Relaxed structures from a DFT study of these cases:
- hydridodimethylaluminium adsorbed on a full inhibitor layer of aniline (bound by aniline → C6H6N* + ½ H2; 4.5 per nm²) on bare TiN(100)
- the reaction [C6H5N]H* + AlHMe2 → [C6H5N]AlHMe* + CH4 (AlHMe2 = hydridodimethylaluminium) at a full inhibitor layer of aniline (bound by aniline → C6H6N* + ½ H2; 4.5 per nm²) on bare TiN(100)
- the reaction AlHMe2 → C2H6Al* + H* (by C-H scission, on the surface's metal atoms; AlHMe2 = hydridodimethylaluminium) at a full inhibitor layer of aniline (bound by aniline → C6H6N* + ½ H2; 4.5 per nm²) on bare TiN(100)
- hydridodimethylaluminium adsorbed on a full inhibitor layer of aniline (bound by aniline → C6H6N* + ½ H2; 4.5 per nm²), less one molecule per cell, on bare TiN(100)
- the reaction [C6H6N]* + AlHMe2 → Me* + [C6H6N]AlHMe* (AlHMe2 = hydridodimethylaluminium) at a full inhibitor layer of aniline (bound by aniline → C6H6N* + ½ H2; 4.5 per nm²), less one molecule per cell, on bare TiN(100)
- the reaction AlHMe2 → C2H6Al* + H* (by C-H scission, on the surface's metal atoms; AlHMe2 = hydridodimethylaluminium) at a full inhibitor layer of aniline (bound by aniline → C6H6N* + ½ H2; 4.5 per nm²), less one molecule per cell, on bare TiN(100)

They can include metastable forms and reference structures, such as a clean host or a free molecule. Learned potentials proposed many of the starting structures, and made any amorphous part.

A slab (AlC50H55N88Ti80), relaxed in r2SCAN+rVV10 with the first 80 atoms held:
274
Lattice="13.3585 0 0 0 13.3585 0 0 0 30" pbc="T T F"
N 0 0 6
N 6.679 0 6
Ti 4.676 0.668 6
Ti 11.355 0.668 6
N 2.672 1.336 6
N 9.351 1.336 6
Ti 0.668 2.004 6
Ti 7.347 2.004 6
N 5.343 2.672 6
N 12.023 2.672 6
Ti 3.34 3.34 6
Ti 10.019 3.34 6
N 1.336 4.008 6
N 8.015 4.008 6
Ti 6.011 4.676 6
Ti 12.691 4.676 6
N 4.008 5.343 6
N 10.687 5.343 6
Ti 2.004 6.011 6
Ti 8.683 6.011 6
N 0 6.679 6
N 6.679 6.679 6
Ti 4.676 7.347 6
Ti 11.355 7.347 6
N 2.672 8.015 6
N 9.351 8.015 6
Ti 0.668 8.683 6
Ti 7.347 8.683 6
N 5.343 9.351 6
N 12.023 9.351 6
Ti 3.34 10.019 6
Ti 10.019 10.019 6
N 1.336 10.687 6
N 8.015 10.687 6
Ti 6.011 11.355 6
Ti 12.691 11.355 6
N 4.008 12.023 6
N 10.687 12.023 6
Ti 2.004 12.691 6
Ti 8.683 12.691 6
Ti 0 0 8.112
Ti 6.679 0 8.112
N 4.676 0.668 8.112
N 11.355 0.668 8.112
Ti 2.672 1.336 8.112
Ti 9.351 1.336 8.112
N 0.668 2.004 8.112
N 7.347 2.004 8.112
Ti 5.343 2.672 8.112
Ti 12.023 2.672 8.112
N 3.34 3.34 8.112
N 10.019 3.34 8.112
Ti 1.336 4.008 8.112
Ti 8.015 4.008 8.112
N 6.011 4.676 8.112
N 12.691 4.676 8.112
Ti 4.008 5.343 8.112
Ti 10.687 5.343 8.112
N 2.004 6.011 8.112
N 8.683 6.011 8.112
Ti 0 6.679 8.112
Ti 6.679 6.679 8.112
N 4.676 7.347 8.112
N 11.355 7.347 8.112
Ti 2.672 8.015 8.112
Ti 9.351 8.015 8.112
N 0.668 8.683 8.112
N 7.347 8.683 8.112
Ti 5.343 9.351 8.112
Ti 12.023 9.351 8.112
N 3.34 10.019 8.112
N 10.019 10.019 8.112
Ti 1.336 10.687 8.112
Ti 8.015 10.687 8.112
N 6.011 11.355 8.112
N 12.691 11.355 8.112
Ti 4.008 12.023 8.112
Ti 10.687 12.023 8.112
N 2.004 12.691 8.112
N 8.683 12.691 8.112
Ti 11.38 0.65 10.225
Ti 4.7 0.65 10.22
N 2.678 1.328 10.237
N 9.358 1.329 10.238
Ti 0.67 2.003 10.233
Ti 7.35 2.003 10.232
N 5.338 2.678 10.241
N 12.017 2.677 10.242
Ti 3.311 3.354 10.221
Ti 9.992 3.355 10.222
Ti 6.056 4.688 10.229
Ti 12.735 4.687 10.23
N 4.007 5.343 10.248
N 10.687 5.343 10.249
Ti 1.96 6.004 10.221
Ti 8.64 6.003 10.222
Ti 4.699 7.33 10.221
Ti 11.379 7.329 10.222
N 2.677 8.007 10.236
N 9.357 8.008 10.238
Ti 0.669 8.681 10.231
Ti 7.349 8.683 10.23
N 5.338 9.358 10.241
N 12.016 9.357 10.242
Ti 3.311 10.033 10.222
Ti 9.99 10.035 10.222
Ti 6.057 11.367 10.231
Ti 12.734 11.365 10.232
N 4.007 12.022 10.248
Ti 1.96 12.682 10.224
Ti 8.64 12.683 10.223
N 6.677 0.007 10.259
N 13.356 0.006 10.262
N 1.338 4.001 10.254
N 8.018 4.001 10.255
N 6.677 6.687 10.258
N 13.355 6.686 10.258
N 1.337 10.68 10.256
N 8.017 10.681 10.255
N 10.687 12.022 10.25
Ti 2.665 1.341 12.224
Ti 9.347 1.342 12.223
Ti 5.349 2.665 12.223
Ti 12.031 2.661 12.224
Ti 4.003 5.345 12.238
Ti 10.681 5.343 12.239
Ti 2.662 8.017 12.225
Ti 9.344 8.018 12.225
Ti 5.349 9.344 12.223
Ti 12.028 9.344 12.224
Ti 4 12.024 12.238
Ti 10.682 12.024 12.24
N 4.645 0.669 12.324
N 11.33 0.667 12.338
N 0.672 2.007 12.334
N 7.349 2.007 12.336
N 3.362 3.331 12.333
N 10.041 3.33 12.336
N 6.004 4.68 12.338
N 12.685 4.678 12.336
N 2.014 6.017 12.323
N 8.694 6.017 12.323
N 4.646 7.347 12.327
N 11.324 7.347 12.329
N 0.669 8.682 12.333
N 7.35 8.686 12.332
N 3.362 10.011 12.331
N 10.039 10.012 12.337
N 6.005 11.358 12.341
N 2.015 12.694 12.33
N 8.694 12.697 12.326
N 12.682 11.354 12.352
Ti 1.371 4.002 12.535
Ti 8.047 4.004 12.533
Ti 6.651 6.676 12.521
Ti 13.328 6.672 12.528
Ti 1.368 10.677 12.534
Ti 8.049 10.682 12.538
Ti 13.335 13.34 12.51
Ti 6.648 13.351 12.527
H 2.818 1.739 14.444
H 2.919 8.434 14.377
H 9.584 8.475 14.445
N 6.555 0.171 14.492
N 13.307 0.172 14.508
H 9.365 1.7 14.454
N 1.447 4.059 14.492
N 8.115 4.08 14.492
N 13.256 6.832 14.496
N 6.596 6.866 14.49
N 1.444 10.696 14.497
N 8.113 10.731 14.501
H 5.188 4.585 14.604
H 11.826 4.562 14.565
H 5.17 11.234 14.609
H 0.487 1.003 14.75
H 7.093 0.986 14.78
H 1.073 4.955 14.805
H 7.771 4.99 14.796
H 0.46 7.628 14.796
H 7.145 7.676 14.773
H 11.973 11.23 14.766
H 1.07 11.581 14.84
H 7.704 11.609 14.819
C 2.447 2.043 15.421
C 9.023 2.03 15.432
C 2.5 8.671 15.353
C 9.183 8.745 15.42
C 5.239 5.131 15.541
C 11.884 5.088 15.513
C 1.788 9.873 15.536
C 5.197 11.793 15.54
C 1.775 3.271 15.564
C 8.4 3.284 15.568
C 5.959 6.341 15.593
C 12.614 6.29 15.589
C 8.457 9.944 15.568
C 11.933 11.872 15.641
C 5.899 13.013 15.589
C 12.623 13.109 15.613
H 3.355 6.913 16.221
H 10.049 7.021 16.344
H 3.249 0.292 16.353
H 9.747 0.25 16.36
C 2.821 7.835 16.412
C 2.746 1.238 16.51
C 9.287 1.217 16.522
C 9.503 7.942 16.505
H 4.201 3.616 16.635
H 10.835 3.557 16.574
H 4.167 10.273 16.635
C 11.349 4.506 16.654
C 4.707 4.57 16.694
C 4.654 11.238 16.691
C 5.972 0.316 16.832
C 12.619 0.531 16.791
H 13.135 1.485 16.79
C 6.067 6.984 16.842
H 10.804 10.476 16.797
C 11.297 11.44 16.787
H 6.476 1.274 16.887
C 1.45 3.67 16.88
C 8.088 3.698 16.882
C 12.728 6.904 16.853
H 13.265 7.842 16.931
H 6.595 7.93 16.9
C 1.457 10.211 16.867
C 8.103 10.314 16.886
H 0.951 4.622 17.028
H 7.632 4.671 17.029
H 0.933 11.144 17.047
H 7.56 11.241 17.04
C 2.479 8.19 17.711
C 2.413 1.649 17.795
C 8.964 1.642 17.805
C 9.139 8.324 17.791
C 11.936 0.117 17.917
C 11.491 5.114 17.897
C 4.843 5.207 17.923
C 1.812 9.395 17.926
C 4.761 11.888 17.915
C 11.275 12.24 17.939
C 1.773 2.876 17.966
C 8.372 2.893 17.971
C 12.18 6.321 17.983
C 5.524 6.421 17.983
C 8.447 9.522 17.968
C 5.419 13.115 17.971
H 2.734 7.54 18.537
H 2.646 1.021 18.644
H 9.399 7.701 18.636
H 9.164 1.007 18.659
H 10.589 11.991 18.747
H 11.898 0.767 18.785
H 11.071 4.649 18.78
H 4.427 4.757 18.816
H 12.43 9.245 18.779
H 4.332 11.447 18.806
H 5.499 0.29 18.912
H 12.287 6.825 18.937
H 5.631 6.941 18.929
H 1.554 9.701 18.932
H 1.511 3.217 18.962
H 8.119 3.245 18.964
H 8.163 9.842 18.964
H 1.515 12.149 18.95
C 12.167 9.62 19.771
H 11.111 9.389 19.935
C 0.995 12.259 19.904
Al 12.521 11.543 19.972
H 0.988 13.325 20.147
H 12.742 9.035 20.5
H 1.615 11.767 20.664
H 11.515 12.373 20.905

A slab (AlC50H55N88Ti80), relaxed in r2SCAN+rVV10 with the first 80 atoms held:
274
Lattice="13.3585 0 0 0 13.3585 0 0 0 30" pbc="T T F"
N 0 0 6
N 6.679 0 6
Ti 4.676 0.668 6
Ti 11.355 0.668 6
N 2.672 1.336 6
N 9.351 1.336 6
Ti 0.668 2.004 6
Ti 7.347 2.004 6
N 5.343 2.672 6
N 12.023 2.672 6
Ti 3.34 3.34 6
Ti 10.019 3.34 6
N 1.336 4.008 6
N 8.015 4.008 6
Ti 6.011 4.676 6
Ti 12.691 4.676 6
N 4.008 5.343 6
N 10.687 5.343 6
Ti 2.004 6.011 6
Ti 8.683 6.011 6
N 0 6.679 6
N 6.679 6.679 6
Ti 4.676 7.347 6
Ti 11.355 7.347 6
N 2.672 8.015 6
N 9.351 8.015 6
Ti 0.668 8.683 6
Ti 7.347 8.683 6
N 5.343 9.351 6
N 12.023 9.351 6
Ti 3.34 10.019 6
Ti 10.019 10.019 6
N 1.336 10.687 6
N 8.015 10.687 6
Ti 6.011 11.355 6
Ti 12.691 11.355 6
N 4.008 12.023 6
N 10.687 12.023 6
Ti 2.004 12.691 6
Ti 8.683 12.691 6
Ti 0 0 8.112
Ti 6.679 0 8.112
N 4.676 0.668 8.112
N 11.355 0.668 8.112
Ti 2.672 1.336 8.112
Ti 9.351 1.336 8.112
N 0.668 2.004 8.112
N 7.347 2.004 8.112
Ti 5.343 2.672 8.112
Ti 12.023 2.672 8.112
N 3.34 3.34 8.112
N 10.019 3.34 8.112
Ti 1.336 4.008 8.112
Ti 8.015 4.008 8.112
N 6.011 4.676 8.112
N 12.691 4.676 8.112
Ti 4.008 5.343 8.112
Ti 10.687 5.343 8.112
N 2.004 6.011 8.112
N 8.683 6.011 8.112
Ti 0 6.679 8.112
Ti 6.679 6.679 8.112
N 4.676 7.347 8.112
N 11.355 7.347 8.112
Ti 2.672 8.015 8.112
Ti 9.351 8.015 8.112
N 0.668 8.683 8.112
N 7.347 8.683 8.112
Ti 5.343 9.351 8.112
Ti 12.023 9.351 8.112
N 3.34 10.019 8.112
N 10.019 10.019 8.112
Ti 1.336 10.687 8.112
Ti 8.015 10.687 8.112
N 6.011 11.355 8.112
N 12.691 11.355 8.112
Ti 4.008 12.023 8.112
Ti 10.687 12.023 8.112
N 2.004 12.691 8.112
N 8.683 12.691 8.112
Ti 11.385 0.614 10.243
Ti 4.703 0.656 10.211
N 2.681 1.329 10.234
N 9.364 1.331 10.241
Ti 0.674 2.018 10.212
Ti 7.353 2.001 10.235
N 5.341 2.679 10.239
N 12.015 2.674 10.244
Ti 3.316 3.356 10.213
Ti 9.992 3.355 10.214
N 1.341 4.005 10.243
Ti 6.06 4.685 10.227
Ti 12.734 4.694 10.211
N 4.009 5.342 10.242
N 10.687 5.345 10.24
Ti 1.961 6.004 10.208
Ti 8.64 5.989 10.209
N 6.675 6.682 10.249
Ti 4.695 7.327 10.212
Ti 11.377 7.346 10.227
N 2.671 8.007 10.233
N 9.354 8.013 10.234
Ti 0.651 8.691 10.246
Ti 7.342 8.675 10.212
N 5.337 9.357 10.23
Ti 3.314 10.027 10.22
Ti 10.02 10.069 10.241
Ti 6.052 11.374 10.221
Ti 12.695 11.357 10.239
N 4.005 12.024 10.238
Ti 1.947 12.678 10.236
Ti 8.668 12.681 10.223
N 6.686 0.008 10.258
N 13.357 0.004 10.284
N 8.018 3.996 10.255
N 13.353 6.688 10.252
N 12.013 9.357 10.26
N 1.327 10.682 10.275
N 8.016 10.678 10.251
N 10.69 12.024 10.264
Ti 2.692 1.359 12.217
Ti 9.352 1.368 12.227
Ti 5.358 2.665 12.222
Ti 12.028 2.699 12.216
Ti 4.004 5.342 12.227
Ti 10.68 5.352 12.231
Ti 2.662 7.993 12.227
Ti 9.318 7.996 12.202
Ti 5.334 9.339 12.209
Ti 4.025 12.04 12.224
N 4.652 0.674 12.319
N 0.68 2.042 12.301
N 7.353 2.011 12.343
N 3.369 3.338 12.329
N 10.043 3.332 12.336
N 6.005 4.679 12.341
N 12.686 4.677 12.325
N 2.019 6.019 12.306
N 8.689 6.008 12.316
N 4.646 7.339 12.315
N 11.313 7.329 12.347
N 0.673 8.66 12.322
N 7.344 8.668 12.3
Ti 11.984 9.245 12.321
N 3.371 10.009 12.348
N 9.996 10.002 12.332
N 6 11.358 12.331
N 2.035 12.691 12.321
N 8.677 12.703 12.327
N 11.366 0.696 12.379
Ti 7.99 10.648 12.447
N 12.7 11.348 12.41
Ti 1.377 4 12.526
Ti 8.052 4.004 12.534
Ti 13.344 6.644 12.497
Ti 6.653 6.675 12.488
Ti 1.463 10.635 12.503
Ti 10.575 12.069 12.539
Ti 6.647 13.355 12.511
Ti 0.043 0.132 12.55
H 12.579 11.387 13.432
H 3.188 8.453 14.273
H 9.492 8.496 14.431
H 11.937 9.332 14.356
N 0.463 0.067 14.493
N 6.537 0.166 14.494
H 3.004 1.918 14.516
N 1.463 4.117 14.463
N 8.133 4.068 14.503
H 11.729 4.557 14.543
N 13.275 6.763 14.467
N 6.634 6.944 14.453
N 1.416 10.526 14.507
N 7.858 10.632 14.479
H 1.38 12.983 14.476
H 9.314 1.628 14.57
H 4.924 11.36 14.568
C 10.681 11.989 14.61
H 5.333 4.606 14.674
H 1.02 5.001 14.72
H 7.102 7.816 14.684
H 7.127 0.94 14.795
H 7.816 4.993 14.791
H 0.467 7.568 14.759
H 7.331 11.447 14.778
H 0.827 11.235 14.938
H 9.648 12.259 14.87
H 11.341 12.741 15.052
C 2.645 8.524 15.214
C 9.236 8.865 15.421
H 11.942 1.75 15.463
C 8.975 2.019 15.529
C 2.72 2.312 15.49
C 11.79 5.11 15.476
C 12.572 6.279 15.542
C 1.811 9.632 15.472
C 8.331 9.966 15.541
Al 11.069 10.272 15.461
C 5.058 11.871 15.52
C 8.376 3.293 15.605
C 1.937 3.475 15.575
C 5.403 5.178 15.593
C 6.063 6.42 15.588
C 5.883 13.012 15.589
C 0.166 0.333 15.816
H 3.556 6.736 15.951
C 12.512 1.215 16.216
C 2.955 7.599 16.203
H 10.101 7.129 16.355
H 3.724 0.748 16.525
H 10.649 3.666 16.544
C 9.521 8.027 16.522
H 1.771 12.454 16.536
H 9.7 0.292 16.559
C 3.155 1.66 16.626
C 11.208 4.586 16.62
H 3.927 10.404 16.587
C 9.224 1.259 16.663
C 4.515 11.308 16.668
H 4.47 3.663 16.764
C 4.932 4.638 16.779
C 12.68 6.913 16.794
C 6.161 7.113 16.809
H 6.614 8.096 16.81
C 1.404 9.797 16.814
C 0.92 13.062 16.825
C 6.071 0.233 16.864
H 6.648 1.144 16.941
C 8.067 3.767 16.9
C 1.644 3.968 16.862
H 13.257 7.824 16.854
C 7.983 10.33 16.877
H 7.65 4.762 17.004
H 1.044 4.867 16.954
H 7.37 11.211 17.029
H 0.78 10.641 17.061
C 11.607 10.412 17.34
C 2.528 7.783 17.511
H 12.266 11.275 17.464
C 12.257 1.419 17.565
C 9.096 8.367 17.783
C 1.779 8.917 17.81
H 12.063 9.541 17.808
C 8.89 1.741 17.923
H 11.493 2.123 17.857
C 2.86 2.159 17.89
C 11.352 5.207 17.855
C 12.093 6.383 17.929
C 8.35 9.547 17.947
H 10.697 10.649 17.898
C 4.744 11.872 17.918
C 8.314 3.005 18.027
C 2.096 3.316 17.995
C 5.074 5.315 17.984
C 5.686 6.565 17.986
C 5.524 13.024 18.001
C 0.628 13.234 18.164
H 2.784 7.057 18.271
C 12.964 0.735 18.547
H 9.338 7.739 18.63
H 10.894 4.776 18.737
H 9.087 1.143 18.804
H 3.198 1.631 18.774
H 1.441 9.099 18.825
H 4.322 11.417 18.806
H 4.704 4.873 18.901
H 12.214 6.899 18.876
H 5.785 7.128 18.908
H 8.032 9.846 18.94
H 1.227 12.72 18.908
H 5.702 0.139 18.961
H 8.056 3.41 18.999
H 1.841 3.715 18.971
H 12.741 0.898 19.594

A slab (AlC50H55N88Ti80), relaxed in r2SCAN+rVV10 with the first 80 atoms held:
274
Lattice="13.3585 0 0 0 13.3585 0 0 0 30" pbc="T T F"
N 0 0 6
N 6.679 0 6
Ti 4.676 0.668 6
Ti 11.355 0.668 6
N 2.672 1.336 6
N 9.351 1.336 6
Ti 0.668 2.004 6
Ti 7.347 2.004 6
N 5.343 2.672 6
N 12.023 2.672 6
Ti 3.34 3.34 6
Ti 10.019 3.34 6
N 1.336 4.008 6
N 8.015 4.008 6
Ti 6.011 4.676 6
Ti 12.691 4.676 6
N 4.008 5.343 6
N 10.687 5.343 6
Ti 2.004 6.011 6
Ti 8.683 6.011 6
N 0 6.679 6
N 6.679 6.679 6
Ti 4.676 7.347 6
Ti 11.355 7.347 6
N 2.672 8.015 6
N 9.351 8.015 6
Ti 0.668 8.683 6
Ti 7.347 8.683 6
N 5.343 9.351 6
N 12.023 9.351 6
Ti 3.34 10.019 6
Ti 10.019 10.019 6
N 1.336 10.687 6
N 8.015 10.687 6
Ti 6.011 11.355 6
Ti 12.691 11.355 6
N 4.008 12.023 6
N 10.687 12.023 6
Ti 2.004 12.691 6
Ti 8.683 12.691 6
Ti 0 0 8.112
Ti 6.679 0 8.112
N 4.676 0.668 8.112
N 11.355 0.668 8.112
Ti 2.672 1.336 8.112
Ti 9.351 1.336 8.112
N 0.668 2.004 8.112
N 7.347 2.004 8.112
Ti 5.343 2.672 8.112
Ti 12.023 2.672 8.112
N 3.34 3.34 8.112
N 10.019 3.34 8.112
Ti 1.336 4.008 8.112
Ti 8.015 4.008 8.112
N 6.011 4.676 8.112
N 12.691 4.676 8.112
Ti 4.008 5.343 8.112
Ti 10.687 5.343 8.112
N 2.004 6.011 8.112
N 8.683 6.011 8.112
Ti 0 6.679 8.112
Ti 6.679 6.679 8.112
N 4.676 7.347 8.112
N 11.355 7.347 8.112
Ti 2.672 8.015 8.112
Ti 9.351 8.015 8.112
N 0.668 8.683 8.112
N 7.347 8.683 8.112
Ti 5.343 9.351 8.112
Ti 12.023 9.351 8.112
N 3.34 10.019 8.112
N 10.019 10.019 8.112
Ti 1.336 10.687 8.112
Ti 8.015 10.687 8.112
N 6.011 11.355 8.112
N 12.691 11.355 8.112
Ti 4.008 12.023 8.112
Ti 10.687 12.023 8.112
N 2.004 12.691 8.112
N 8.683 12.691 8.112
Ti 4.693 0.656 10.247
Ti 11.376 0.659 10.242
N 2.68 1.321 10.245
N 9.358 1.333 10.234
Ti 7.352 2.007 10.22
N 5.336 2.68 10.249
N 12.022 2.679 10.245
Ti 3.3 3.336 10.229
Ti 9.987 3.36 10.214
N 8.017 4.007 10.245
Ti 6.051 4.686 10.22
Ti 12.74 4.68 10.229
N 4.006 5.339 10.249
N 10.688 5.343 10.245
Ti 1.962 5.987 10.218
Ti 8.638 6.007 10.214
Ti 4.702 7.336 10.222
Ti 11.373 7.328 10.208
N 2.679 8.002 10.232
N 9.351 8.011 10.231
Ti 0.672 8.683 10.211
Ti 7.34 8.681 10.228
N 5.339 9.357 10.249
N 12.012 9.353 10.229
Ti 3.318 10.039 10.22
Ti 9.982 10.039 10.215
N 1.339 10.685 10.242
Ti 6.055 11.362 10.234
Ti 12.734 11.359 10.219
N 4.016 12.024 10.249
N 10.684 12.026 10.248
Ti 8.637 12.691 10.22
N 0.001 0.011 10.259
N 6.677 0.009 10.262
Ti 0.696 2.014 10.257
N 1.338 4.001 10.262
N 6.674 6.685 10.252
N 13.355 6.684 10.253
N 8.016 10.682 10.255
Ti 1.98 12.691 10.272
Ti 9.367 1.347 12.228
Ti 5.367 2.677 12.232
Ti 12.032 2.687 12.229
Ti 3.993 5.338 12.242
Ti 10.674 5.355 12.232
Ti 2.679 8.008 12.208
Ti 9.336 8.024 12.219
Ti 12.007 9.345 12.204
Ti 4.079 12.005 12.243
Ti 10.672 12.018 12.238
Ti 2.68 1.392 12.342
N 7.353 2.034 12.284
N 10.034 3.348 12.326
N 6.006 4.677 12.329
N 2.007 6.012 12.328
N 8.696 6.024 12.307
N 4.647 7.344 12.338
N 11.309 7.348 12.299
N 0.67 8.682 12.298
N 7.351 8.678 12.317
Ti 5.351 9.326 12.264
N 3.357 9.996 12.286
N 10.037 10.012 12.332
N 12.669 11.343 12.312
N 6.014 11.356 12.347
N 8.697 12.701 12.321
N 4.71 0.669 12.372
N 11.336 0.676 12.391
N 0.662 2.03 12.362
N 3.354 3.338 12.379
N 12.679 4.685 12.352
N 2.014 12.646 12.403
Ti 13.261 13.346 12.376
Ti 8.045 4.001 12.529
Ti 6.649 6.659 12.494
Ti 13.322 6.683 12.472
Ti 8.041 10.68 12.504
Ti 6.693 0.055 12.584
Ti 1.327 10.604 12.579
Ti 1.353 4.013 12.673
H 2.541 1.016 14.057
H 9.843 2.035 14.405
N 13.202 7.041 14.421
H 9.685 8.428 14.395
N 1.451 10.719 14.423
Al 1.936 12.626 14.391
N 7.064 0.155 14.518
N 8.081 4.052 14.471
N 6.624 6.775 14.459
H 2.535 8.268 14.472
H 4.25 9.947 14.498
N 8.098 10.626 14.49
H 12.024 11.168 14.531
N 0.178 0.043 14.596
N 1.36 4.254 14.617
H 4.953 4.664 14.556
H 0.344 7.899 14.64
H 5.863 9.095 14.568
H 8 13.112 14.557
H 11.875 4.74 14.706
H 1.1 5.246 14.659
H 0.321 1.03 14.805
H 7.564 4.877 14.773
H 7.308 7.466 14.769
H 7.497 11.37 14.835
H 4.467 12.669 14.924
C 5.163 9.776 15.065
H 5.648 10.727 15.246
H 5.13 1.889 15.322
C 9.18 8.614 15.344
H 2.169 1.837 15.426
C 9.486 2.306 15.395
C 8.59 3.376 15.547
C 5.055 5.219 15.486
C 5.901 6.339 15.543
C 12.535 6.616 15.543
C 2.261 8.663 15.451
C 8.408 9.779 15.518
C 1.694 9.95 15.54
C 12.019 11.666 15.493
C 3.543 12.555 15.507
C 11.883 5.372 15.59
C 12.756 12.842 15.652
C 6.72 0.515 15.811
C 1.491 3.804 15.921
H 4.878 9.303 16.001
C 5.687 1.408 16.123
H 3.644 11.66 16.119
H 3.557 0.062 16.17
C 1.897 2.501 16.236
H 9.993 6.84 16.204
H 10.662 0.801 16.332
H 3.04 6.928 16.426
C 9.446 7.751 16.397
H 10.832 10.155 16.439
C 9.995 1.635 16.491
H 3.851 3.845 16.57
C 4.469 4.724 16.64
C 2.575 7.898 16.559
C 11.37 11.084 16.577
C 12.583 7.385 16.725
H 13.048 8.364 16.697
H 8.302 12.693 16.657
H 10.966 3.893 16.82
C 11.4 4.879 16.792
H 0.997 5.706 16.806
C 6.056 6.972 16.79
H 6.669 7.858 16.84
C 7.951 10.034 16.832
C 1.44 10.415 16.849
C 12.792 0.072 16.922
C 8.233 3.742 16.86
C 7.431 13.299 16.881
H 7.531 4.557 17.004
C 1.265 4.679 17.001
H 7.32 10.895 17.006
H 1.008 11.399 16.983
H 13.33 1 17.059
C 5.345 1.64 17.447
C 2.033 2.087 17.555
H 4.542 2.323 17.677
C 9.028 8.053 17.686
H 2.356 1.071 17.757
C 9.654 2.024 17.781
C 2.316 8.387 17.833
C 11.431 11.664 17.838
C 4.677 5.328 17.875
C 5.465 6.472 17.935
C 12.091 6.883 17.916
C 8.292 9.216 17.893
C 8.761 3.077 17.953
C 11.509 5.619 17.964
C 1.746 9.65 17.963
C 12.146 12.844 18.001
C 7.06 0.15 18.195
C 1.389 4.258 18.311
C 5.998 0.996 18.489
H 9.255 7.379 18.5
H 10.056 1.49 18.633
C 1.768 2.952 18.609
H 2.562 7.791 18.704
H 10.929 11.194 18.675
H 4.218 4.915 18.764
H 12.163 7.49 18.812
H 8.46 3.38 18.949
H 11.142 5.209 18.897
H 5.624 6.983 18.878
H 7.934 9.466 18.886
H 1.536 10.054 18.948
H 7.626 13.033 18.989
H 12.204 13.324 18.972
H 1.192 4.968 19.107
H 5.702 1.179 19.515
H 1.869 2.62 19.635
